[r2SCAN+rVV10] bare TiN(100) surface, reaction [C2H5O]* + HfCl4 → Cl* + [C2H5O]HfCl3 at a full inhibitor layer of ethanol (bound by EtOH → C2H5O* + ½ H2; 6.7 per nm²), lateral cell area: 1.78 nm² (remark: not checked against measurements): overall energy change of reaction from isolated reactants to isolated products = 0.19 eV
[LAK on r2SCAN geometries] a-In-Ga-O (cation ratio In:Ga = 1:1), In atom (bonded to 6 O at 2.06 to 2.30 Å), pristine, quenched model 3 (remark: such values missed their lab check, which had only other elements; a learned potential made the glass): ¹¹⁵In C_Q = -269 MHz
[ωB97M-V//ωB97X-D3(BJ)] AlClBr2⁻(g) → AlBr2⁻(g) + Cl(g) (remark: not checked against measurements): dissociation energy D_0 = 3.74 eV
[transition-state theory on CCSD(T)//PBE0-D3(BJ)] gas-phase reaction SiH3(NEtMe) → SiH2 + HNEtMe (remark: not checked against measurements): log10 of the first-order rate coefficient at the high-pressure limit, in s⁻¹, at 200 °C = -17.4, log10 of the first-order rate coefficient at the high-pressure limit, in s⁻¹, at 300 °C = -12.1, log10 of the first-order rate coefficient at the high-pressure limit, in s⁻¹, at 400 °C = -8.3
[a mean-field microkinetic model on r2SCAN+rVV10//rev-vdW-DF2 (worse than guessing on published processes)] thermal ALD of Ni2Si on Ni-terminated δ-Ni2Si(100) (axes b < a < c) from Ni(EtCp)2, then Si2Cl6, then H2, doses: 10 Pa for 2 s then 100 Pa for 10 s then 100 Pa for 10 s, with 5 s purges (remark: this model missed its lab check; growth from the precursor alone may be false; the model has no sink for the precursor's carbon, so any that stays limits growth; self-limited growth): net Ni gain per ALD cycle at a substrate temperature of 400 °C = 0.41 atoms/nm², net Si gain per ALD cycle at a substrate temperature of 400 °C = 0.28 atoms/nm²
[ωB97M-V/SMD//B3LYP-D4] intermediate in the aqueous cleavage of the Si-O bond of Si(OH)2-O in the ring Si(OH)2O(Si(OH)2O) (a cluster model of strained SiO2) by HF2⁻, 3 further explicit waters, etchant at 1 mol/L, associative path; at this point: adduct: Wiberg bond order between the central Si and the leaving O = 0.42, IAO charge on the central Si atom = 1.93 e, IAO charge q(O) of the leaving atom = -0.99 e, WBI of the newly formed Si–F bond = 0.53
[ωB97M-V//ωB97X-D3(BJ)] gas-phase dissociation CuCl(vtms)⁻ → CuCl⁻ + SiMe3(vinyl), vtms: vinyltrimethylsilane (remark: not checked against measurements): dissociation energy D_0 = 1.20 eV
[PBE0-D3(BJ)//ωB97X-D3(BJ)] gas-phase association complex of MoCl5 and Si(OH)2(OSiH3)2 preceding formation of Mo(OSi(OH)(OSiH3)2)Cl4 with loss of HCl, doublet; second reactant: a molecular model of a geminal silanol; surface modeled: silica (remark: not checked against measurements): enthalpy change from the free reactants at 298 K = -69.6 kJ/mol
[ωB97M-V//PBE0-D3(BJ)] the gas-phase reaction SiH3(StBu) → SiH3 + StBu (remark: not checked against measurements): bond dissociation enthalpy at 298 K = 357.7 kJ/mol, G(products) − G(reactants) at 298 K and 1 bar = 310 kJ/mol, G(products) − G(reactants) at 500 K and 1 bar = 277 kJ/mol, G(products) − G(reactants) at 700 K and 1 bar = 244 kJ/mol
[r²SCAN] amorphous InGaZnO4 of low density (5.53 g/cm³), In atom (neighbours O at 2.07, 2.09, 2.22, 2.32, 2.35 and 2.39 Å; nearest metal Ga at 2.91 Å; 3.73 Å from the defect) at interstitial H (charge 0; as H on metal; nearest metals Zn at 1.8 Å, Zn at 1.8 Å, Zn at 3.4 Å, Zn at 3.4 Å and Ga at 3.5 Å) (remark: a learned potential made the glass; this form is never the stable one in HSE06): s-like net spin within the atom's PAW radius = -0.001 electrons, p component of the local spin magnetization in the PAW sphere = -0.001 electrons, atomic d spin population ρ_d within the PAW radius = 0.000 electrons
[LAK on r2SCAN geometries] amorphous oxide with a metal composition of In:Ga:Zn = 2:1:1, O atom (neighbours Zn at 1.93 Å (which has 4 O), In at 2.13 Å (5 O), In at 2.22 Å (6 O), In at 2.61 Å (5 O); 2.62 Å from the defect) at an O vacancy (charge +1; the missing O was bonded to 2 In and 2 Zn; nearest metals Zn at 1.8 Å, Zn at 1.9 Å, In at 2.0 Å, In at 2.4 Å and Ga at 3.7 Å) (remark: not checked against measurements; a learned potential made the glass; it may ionize in a larger cell; this form is never the stable one in HSE06): ¹⁷O Fermi contact term = -92.0 MHz, principal ¹⁷O hyperfine coupling constant of smallest magnitude = -81.0 MHz, principal ¹⁷O HFCC (middle in magnitude) = -81.0 MHz, largest-magnitude principal value of the ¹⁷O hyperfine tensor = -113 MHz
[HSE06 ΔSCF on r2SCAN+rVV10 geometries] H-terminated Si0.5Ge0.5(100)-(2×1) (one H per dimer atom), C atom (in C7H7O; bonded to H and 2 C; one of 5 alike) of reacted benzaldehyde (turned into C7H7O (with H from the slab, on Si)), adsorbate coverage of 0.82 per nm² (remark: not checked against measurements; one random arrangement of the alloy; other products may be lower): core-level C 1s binding-energy shift (relative to C bonded to H and 2 C in gaseous benzaldehyde, 1.38 and 1.39 Å from its heavy neighbours) = -1.52 eV
[HSE] 4H-SiC [P6_3mc], point defect Ni_{i}, 4H polytype, charge +1, spin 1/2, about Cs symmetry, nucleus: C with 4 Si at 1.85 to 2.00 Å and 1 Ni at 1.95 Å, 1.95 Å from the atom with the most spin, mean of 2 alike: carbon-13 contact hyperfine coupling = 3.54 MHz, anisotropic ¹³C HFC A_aniso (A∥ = A_iso + 2A_aniso) = 5.71 MHz, local spin population from Voronoi analysis = 0.038 electrons, spin-up minus spin-down s occupation in the atom's PAW sphere = 0.001 electrons, integrated p spin density inside the atomic PAW sphere = 0.022 electrons
[transition-state theory on rev-vdW-DF2//r2SCAN+rVV10] bare Mo(110), reaction C5H13O2Si* + H2O → C5H14O2Si + OH* at a full inhibitor layer of trimethoxy(propyl)silane (bound by Si(nPr)(OMe)3 → SiC5H13O2* + CH2O* + ½ H2; 2.0 per nm²), 1.54 nm² cell, gas at 10 Pa (remark: r2SCAN+rVV10 missed its lab check on layers' densities and losses; the saddle may be that of another motion): Arrhenius activation energy at 250 °C, relative to the adsorbed state = 0.41 eV, log10 of the first-order rate constant for reaction of the adsorbed species, in s⁻¹, at 250 °C = 9.4, log10 of the fraction of impinging molecules that react at 250 °C = -3.6
[rev-vdW-DF2] an adlayer of CH2CHCH2 on Ru(0001), 1.02 nm² cell: Φ at 3.9 adsorbates per nm² = 3.78 eV, Bader net charge per adsorbed species (mean) at 3.9/nm² = -0.42 e, Φ at 4.9 adsorbates per nm² = 3.91 eV, Bader net charge per adsorbed species (mean) at 4.9/nm² = -0.38 e, Φ at 5.9 adsorbates per nm² = 3.87 eV, Bader net charge per adsorbed species (mean) at 5.9/nm² = -0.36 e
[HSE] diamond-cubic Ge [Fd-3m], interstitial F next to interstitial F, in its lowest form at each charge: P_min (q = 0), lowest principal value of the elastic dipole tensor P_ij (P > 0 for expansion) = 2.2 eV, intermediate eigenvalue of the elastic dipole tensor in charge state 0 (positive for lattice expansion) = 2.5 eV, largest eigenvalue of the defect force-dipole tensor at charge 0 (positive when the defect expands the lattice) = 19.0 eV
[r2SCAN+rVV10//rev-vdW-DF2] *Al(N(CH3)2)3 + *RhCl(CO)2 → *Al(N(CH3)2)3Cl + *Rh(CO)2 step over the Al–Rh-terminated RhAl (110) facet (remark: the same calculation in rev-vdW-DF2 missed its lab check): activation barrier from reactants adsorbed at infinite separation = 1.07 eV
[transition-state theory with Eckart tunneling on ωB97M-V//ωB97X-D3(BJ)] the gas-phase silylation TiCl4 + SiH4 → Ti(SiH3)Cl3 + HCl (remark: not checked against measurements): decadic logarithm of the fraction of reactive collisions in the infinite-pressure limit at 100 °C = -30.3, decadic logarithm of the fraction of reactive collisions in the infinite-pressure limit at 200 °C = -24.5, decadic logarithm of the fraction of reactive collisions in the infinite-pressure limit at 300 °C = -20.7, decadic logarithm of the fraction of reactive collisions in the infinite-pressure limit at 400 °C = -18.1
[LAK on r2SCAN geometries] amorphous In-Ga-Zn oxide (In:Ga:Zn = 4:1:1), O atom (bonded to 3 In at 2.06 to 2.09 Å) (the higher in coupling of 2 such), defect-free, quenched sample 1 (remark: such values missed their lab check; a learned potential made the glass): NQCC C_Q for ¹⁷O = 5.00 MHz
[HSE] substitutional C at the S site in a freestanding 2H-WS2 monolayer under a tensile biaxial strain of 2%: charge state with the lowest formation energy at midgap E_F = 0.00 e, most positive stable charge state = 0.00 e, q_min (stable charge states) = -1 e
[r2SCAN+rVV10] polar orthorhombic (Pca21) Hf0.5Zr0.5O2 with Si on 6.25% of the cation sites, clamped to the polar phase's (001) plane at -2% biaxial strain, in its own lowest orientation, one quasi-random Hf15Zr15Si2O64 cell (remark: not checked against measurements): theoretical band gap E_g (counting any defect levels) = 4.52 eV
[r2SCAN+rVV10] clean InN(0001)-2×2 with In adatoms, neutral C atom on N's site, 1.30 nm² cell (remark: this method missed its lab check; its electronic state is in doubt; the polar slab has an unscreened field): segregation energy from the sixth to the fourth atomic layer, negative if favourable = -0.21 eV
[r2SCAN+rVV10] OH-covered Cu2O(100) (5.6 bridging OH per nm²), a model for native Cu oxide, reaction O-H* + Ru(cymene)(chd) → O-Ru(chd)(cymene·H)* (Ru(cymene)(chd) = (1,3-cyclohexadiene)(p-cymene)ruthenium), lateral cell area: 1.43 nm²: d_TS(H–C) of the bond formed in the reaction = 1.29 angstrom, d_TS(Ru–O) of the bond formed in the reaction = 2.23 angstrom, d_TS(O–H) of the bond cleaved in the reaction = 1.35 angstrom, lower limit on the imaginary-mode wavenumber at the TS = 988 cm⁻¹
[scalar-relativistic PBE0] potassium–silver neutral-atom pair in isolation, state: lowest found, energy reference: free atoms (remark: not checked against measurements): interaction potential at an internuclear distance of 0.6 Å = 925.2 eV, interaction potential at an internuclear distance of 0.7 Å = 542.5 eV, interaction potential at an internuclear distance of 0.8 Å = 319.9 eV, interaction potential at an internuclear distance of 0.9 Å = 195.9 eV, interaction potential at an internuclear distance of 1 Å = 124.8 eV, interaction potential at an internuclear distance of 1.1 Å = 81.68 eV